First-principles data

- Co2AlSi in P4/mmm: DFT (r2SCAN) lowest optical phonon at the zone centre (negative if imaginary) 168.9 cm⁻¹
- Sc5Al3 in I4/mmm: PET-OMat-S (machine-learned potential) lowest optical phonon at the zone centre (negative if imaginary) 143.6 cm⁻¹
- Sr2AgZn in P4/mmm: DFT (LDA) lowest optical phonon at the zone centre (negative if imaginary) 57.62 cm⁻¹
- Sc2Ni3Si in P6_3/mmc: PET-OMat-S (machine-learned potential) lowest optical phonon at the zone centre (negative if imaginary) 107.7 cm⁻¹
- Y2HfP3 in I4/mmm: SevenNet-l3i5 (machine-learned potential) lowest optical phonon at the zone centre (negative if imaginary) 57.80 cm⁻¹
- BiAsS3 in Pnma: PET-OMat-S (machine-learned potential) lowest optical phonon at the zone centre (negative if imaginary) 13.28 cm⁻¹
- V4SbSe8 in F-43m: DFT-PBEsol lowest optical phonon at the zone centre (negative if imaginary) 53.77 cm⁻¹
- HfNbCN in P3m1: PET-MAD-S 1.6 (machine-learned potential) lowest optical phonon at the zone centre (negative if imaginary) 93.24 cm⁻¹
- CoCu4 in R-3m: PET-OMat-S (machine-learned potential) lowest optical phonon at the zone centre (negative if imaginary) 68.00 cm⁻¹
- TaMo2Si6 in C2/m: MACE-MPA-0 (machine-learned potential) lowest optical phonon at the zone centre (negative if imaginary) 148.5 cm⁻¹
- Pd4Au5 in Immm: DFT-PBEsol lowest optical phonon at the zone centre (negative if imaginary) 60.05 cm⁻¹
- Nb5Mo4Co in P4/mmm: DFT-PBEsol lowest optical phonon at the zone centre (negative if imaginary) 48.09 cm⁻¹
- Pb4SnSeTe4 in I4mm: DFT-PBEsol lowest optical phonon at the zone centre (negative if imaginary) -27.05 cm⁻¹
- Nb5In in P4/mmm: PET-OMAD-S (machine-learned potential) lowest optical phonon at the zone centre (negative if imaginary) 67.23 cm⁻¹
- SrScAs in I4/mmm: MACE-MPA-0 (machine-learned potential) lowest optical phonon at the zone centre (negative if imaginary) 69.75 cm⁻¹
- NiIn2 in Fddd: PET-OMat-S (machine-learned potential) lowest optical phonon at the zone centre (negative if imaginary) 48.46 cm⁻¹
- RhCoCuAl3 in Amm2: PET-OMat-S (machine-learned potential) lowest optical phonon at the zone centre (negative if imaginary) 78.48 cm⁻¹
- In5N4P in R3m: DFT-PBEsol lowest optical phonon at the zone centre (negative if imaginary) 36.70 cm⁻¹
- Hf2ZnC in Cmcm: DFT-PBEsol lowest optical phonon at the zone centre (negative if imaginary) 85.87 cm⁻¹
- Mg2ScPd2 in P-3m1: DFT-PBEsol lowest optical phonon at the zone centre (negative if imaginary) 121.8 cm⁻¹
- FeCo3Ge in Cmcm: DFT-PBEsol lowest optical phonon at the zone centre (negative if imaginary) 100.2 cm⁻¹
- Mg2Y in I4_1/amd: DFT-PBEsol lowest optical phonon at the zone centre (negative if imaginary) 71.94 cm⁻¹
- Ti3Ir2NiInAl2 in Amm2: SevenNet-l3i5 (machine-learned potential) lowest optical phonon at the zone centre (negative if imaginary) 64.56 cm⁻¹
- La6ZnIn in I4/mmm: DFT-PBEsol lowest optical phonon at the zone centre (negative if imaginary) 48.07 cm⁻¹
- ZnInF6 in R-3: DFT-PBEsol lowest optical phonon at the zone centre (negative if imaginary) 95.02 cm⁻¹
- Tl2ZrCl4Br2 in C2/m: WC lowest optical phonon at the zone centre (negative if imaginary) 25.83 cm⁻¹
- ordered InTe0.5S0.5 in R3m: rVV10 lowest optical phonon at the zone centre (negative if imaginary) 37.18 cm⁻¹
- Hf6C3N2O in C2/m: DFT-PBEsol lowest optical phonon at the zone centre (negative if imaginary) 111.8 cm⁻¹
- NiAg2Al5 in R3m: PET-OMat-S (machine-learned potential) lowest optical phonon at the zone centre (negative if imaginary) 40.29 cm⁻¹
- RuCoGaGe in F-43m: DFT-PBEsol lowest optical phonon at the zone centre (negative if imaginary) 186.3 cm⁻¹
- BaZrPd2Sb2 in P-3m1: PET-OMAD-S (machine-learned potential) lowest optical phonon at the zone centre (negative if imaginary) 71.24 cm⁻¹
- Rh2Zn4GeSi in P-6m2: PET-OMat-S (machine-learned potential) lowest optical phonon at the zone centre (negative if imaginary) 75.40 cm⁻¹